Simulation summary

When gaseous HNO (name: nitroxyl) is calculated with ωB97M-V//ωB97X-D3(BJ), the N 2p weight in the excess-electron MO of the relaxed anion is 56 %, the O 2p weight in the excess-electron MO of the relaxed anion is 41 % and the RMS orbital radius of the additional electron in the relaxed negative ion is 1.3 angstrom.

We ran ωB97M-V//ωB97X-D3(BJ) on gaseous InCl(NEtMe) (name: chloro(ethylmethylamido)indium) and found that its N 2p weight in the excess-electron MO of the relaxed anion is 74 %, its H 1s weight in the excess-electron MO of the relaxed anion is 14 %, its In 5p weight in the excess-electron MO of the relaxed anion is 4 %, its C 2p weight in the excess-electron MO of the relaxed anion is 4 % and its RMS orbital radius of the additional electron in the relaxed negative ion is 1.6 angstrom.